We ran DFT-r2SCAN on an O atom (bonded to 1 In, 1 Ga and 1 Zn; 3.90 Å from the defect) at interstitial H (charge -1; as a hydroxyl; nearest metals In at 2.5 Å, In at 2.7 Å, Zn at 2.8 Å, In at 2.8 Å and In at 3.1 Å) in amorphous InGaZnO4 of low density (5.24 g/cm³) (remark: not checked against measurements; a learned potential made the glass; metals trap two of the electrons, and in HSE06 such forms are almost never as stable as charge +1; includes a lasting rearrangement of the glass; without the cell's charged background, about 0.2 eV higher per unit of positive charge; with the core hole its sign may differ) and found that its initial-state O 1s binding-energy shift (relative to its element's mean in the defect-free film) is -0.20 eV and its initial-state O 1s binding-energy shift (relative to the same atom without the defect) is -0.21 eV.